Calculated properties

At the r²SCAN molecular dynamics level, the recoil ejection of S from the surface of initially bare Mo(100), then modified (added S: 1.3 per nm²) (kick along the outward normal to the S atom, which has 5 S-Mo bonds to the surface and is outermost, 0.79 nm² cell at 0 K, one trajectory after a recoil of 7.391 eV) shows a maximum force opposing ejection of the S atom of 3.86 eV/Å, an upward displacement of the S atom at maximum force of 0.98 Å, a polar emission angle as the S comes clear of the surface of 1 deg, an in-plane kinetic energy of S on leaving the surface of 0.00 eV, a slab kinetic energy as the S atom clears the surface of 0.16 eV and a Δr_max of the slab atoms as the ejected S comes clear of 0.19 Å.